Simulation summary

Mn in place of Al at the Al3Sc(111)/AlN(000-1) (wurtzite, N-terminated) coincidence interface (substitutional at the Al site under greatest compression, 1.16 nm² per solute, 4:13 supercell matching, rotation 13.9°, in-plane strain in AlN of 3.2% and 3.2%) was studied in DFT-r2SCAN (remark: not checked against measurements; an idealized interface, with no sites tried inside the AlN), where its ΔE_seg from a substitutional site in bulk Al3Sc (negative = attractive) equals 0.01 eV. Al replacing Hf next to W replacing Hf in hafnium zirconate (space group Pc, No. 7) (polar orthorhombic phase, Hf and Zr in alternate (001) planes, charge -2, spin 3/2, about C1 symmetry, nucleus: O with 1 Al at 1.87 Å and 2 Zr at 2.01 to 2.15 Å, 3.06 Å from the atom with the most spin) was studied in r²SCAN on HSE06 geometries, where its electric quadrupole interaction constant eQV_zz/h of O-17 equals -1.13 MHz and its site spin magnetisation (Voronoi-cell integration) equals 0.036 electrons. Within r²SCAN+rVV10 on rescaled rev-vdW-DF2 geometries, substitutional Ti on the Si site 3.4 Å beneath the Si/Ti-terminated (210) surface of TiSi (a > c > b) (remark: the same calculation in rev-vdW-DF2 missed its lab check on pure metals) is found to have a substitution energy E_sub (Ti on the Si site, elemental solid reference states) of 2.93 eV and an E_segr from a like site at 5.0 Å depth to this site (negative if exothermic) of 0.07 eV. the reaction Rh(MeCp)(chd)* → Rh(cyclo[C(CH2)CHCHCHCH])(chd)* + H* on Rh(111) precovered with 7.6 O per nm² (1.57 nm² cell, chd: 1,3-cyclohexadiene) was studied in RPBE//rev-vdW-DF2 (remark: includes a transfer of charge that depends on the cell, and is probably overstated; the layer has a lower arrangement that the search missed; the barrier may be too high, as the path starts above the reactants' lowest state; the layer rearranges into a higher form than its reference, and a lower one may exist; the search may have missed a lower arrangement of the layer), where its intrinsic activation energy of the surface step, from the adsorbed reactant equals 1.97 eV.